{"formula": "ruthenium aluminide", "sg": "Pm-3m", "case": "rearranged defect that replaces one Al with O", "xc": "r2SCAN", "remark": "it's magnetic in only some functionals", "displacement of the O atom from the nearest ideal Al lattice site [Å]": 1.49}